At the DFT (r2SCAN) level, an In atom (with a share of the trapped electrons; neighbours O at 2.08, 2.20, 2.25 and 2.32 Å; nearest metal In at 2.74 Å; 4.47 Å from the defect) at interstitial H (charge -1; as a hydroxyl; nearest metals Zn at 2.5 Å, In at 2.7 Å, In at 2.7 Å, Zn at 3.1 Å and In at 3.3 Å) in reduced-density amorphous InGaZnO₄ (ρ = 5.24 g cm⁻³) (remark: such values missed their lab check, which had only other elements; a learned potential made the glass; it may ionize in a larger cell; metals trap two of the electrons, and in HSE06 such forms are almost never as stable as charge +1; includes a lasting rearrangement of the glass) shows a quadrupole coupling constant C_Q of ¹¹⁵In of -359 MHz and a η_Q of 0.64.
According to scalar-relativistic Hartree-Fock, an isolated pair of neutral F and K atoms (lowest electronic state found, spin-unrestricted) (remark: unlike r2SCAN's) has a net number of unpaired electrons at 0.4 Å of 2 and a net number of unpaired electrons at 0.7 Å of 2.
At the HSE06 (partly with r2SCAN force constants) + T-matrix and Boltzmann transport level, the point defect C(B) in boron nitride in F4̄3m (q = -1, C relaxed off-site, no electron–phonon scattering, defect density 1e20 cm⁻³) (remark: the same calculation in r2SCAN missed its lab check on dopants that give free carriers; the defect's scattering is probably a little low) shows a lattice thermal conductivity κ_L at 300 K including only the force-constant perturbation of the defect of 504 W/m-K.
According to ωB97M-V//r2SCAN+rVV10, the reaction O-[C4H12NSi]* + Ru(EtCp)(dmpd) → O-Ru(EtCp)* + [C4H12NSi]dmpd (Ru(EtCp)(dmpd) = (2,4-dimethylpentadienyl)(ethylcyclopentadienyl)ruthenium) at a full inhibitor layer of bis(dimethylamino)dimethylsilane (bound by SiMe2(NMe2)2 + H* → SiC4H12N* + C2H7N; 2.1 per nm²) on amorphous SiO2 with 4.1 OH per nm² (1.45 nm² cell) (remark: not checked against measurements; from a constrained structure, not a true saddle; one patch of a glass that a learned potential made; the slab has a lower form) has a transition-state energy referenced to the reactants at infinite separation of 2.97 eV and an activation energy E_a referenced to the adsorbed state of 3.90 eV.
At the rev-vdW-DF2//r2SCAN+rVV10 level, the reaction PH3(g) + H* → PH2* + H2(g) (exchange with a surface group; the two bonds swap partners) at a surface Si atom on H-covered Si(001)-2×1, strained by +3.0% in its plane (2.51 nm² cell) (remark: not checked against measurements) shows an adsorption energy of the reactant before it reacts (negative values mean binding) of -0.25 eV, an energy change on going from the separated reactants to the separated products of -0.30 eV, a reaction energy ΔE, separated reactants → adsorbed products (before desorption) of -0.34 eV and an E_des of the gaseous product of 0.04 eV.
According to PBE0-D3(BJ) on r2SCAN+rVV10 geometries, one NO molecule in amorphous hydrogenated silicon carbonitride (a-SiCN:H) containing 39 at.% hydrogen (Si₃₆N₂₂C₂₈H₅₄ model) (remark: not checked against measurements; the glass is a bond-switching model; the search can miss sites where the gas takes an electron or reacts; in some cells the barrier is only a lower bound for its path, or the top is approximate, as no saddle converged) has an activation energy for permeation, from the gas phase to the top of the easiest path through the glass (median of 5 cells) of 0.26 eV and an activation energy for diffusion, from the most stable site to the top of the easiest path through the glass (median of 5 cells) of 0.45 eV.
At the PBE0-D3(BJ)//ωB97X-D3(BJ) level, the gas-phase dissociative ionization e⁻ + Fe(OH)(Me-amd) → Fe(OH)⁺ + Me-amd + 2 e⁻ (Me-amd: N,N'-dimethylacetamidinato) (remark: not checked against measurements) shows a 0 K thermochemical threshold energy of 11.54 eV.
According to PBEsol ΔSCF on r2SCAN+rVV10 geometries, a surface Ru atom (bonded to 9 Ru, and to P of the adsorbate; 1.2 Å below the adsorbate-free surface's top heavy atom) beside intact adsorbed PH3 on Ru(0001)-(2×2) with 0.25 ML of O in hcp sites (areal coverage of 0.99 per square nanometer) (remark: its lab check passed, but had no case like this; at best metastable, as a reacted form is lower) has an E_B(Ru 3d5/2) (E_F = 0, calibrated to one experimental line) of 279.65 eV and an E_B(Ru 3d5/2) − E_B(substrate Ru 3d5/2) of -0.34 eV.